At the HSE level, Cu2Ga2SeS3 (C2) (remark: doubtful: it includes the strain energy of another functional's geometry) shows an energy of mixing ΔE_mix (reference states: CuGaSe2 and CuGaS2, both in space group I-42d) of 5.438 meV atom⁻¹.